DFT results

## BeCN2 (I-42d)
r²SCAN shifted to the HSE06 gap results
onset of direct absorption at 1 per μm: 6.26 eV
calculated onset above band gap: 0.46 eV
onset of direct absorption at 10 per μm: 6.41 eV
direct absorption at 589 nm: 0.00 per μm
efficiency of an ideal solar cell 0.5 μm thick by direct absorption: 0.0 %

## PdGa2Br6Cl2 (C2/m)
r²SCAN+rVV10 shifted to the HSE06 gap results
onset of direct absorption at 1 per μm: 2.90 eV
calculated onset above band gap: 0.10 eV
onset of direct absorption at 10 per μm: 3.48 eV
direct absorption at 589 nm: 0.00 per μm
efficiency of an ideal solar cell 0.5 μm thick by direct absorption: 5.2 %